amorphous Al2O3 bearing 7.2 OH groups per square nanometer, surface O atom (bonded to H and 2 Al; donating an H bond to O; 2.5 Å below the adsorbate-free surface's top heavy atom) beside intact adsorbed WOCl4, surface concentration Γ = 0.90 nm⁻²
functional: HSE06 ΔSCF on r2SCAN+rVV10 geometries
remark: its lab check passed, but had no case like this; one small patch, and a learned potential made the glass; the surface is metastable, as it has a lower form; a bond of the surface opens
binding energy Eb of the oxygen 1s level with respect to the vacuum level of the surface without adsorbates (calibrated to one measured line): 537.76 eV
EB(O 1s) − EB(substrate O 1s): 1.77 eV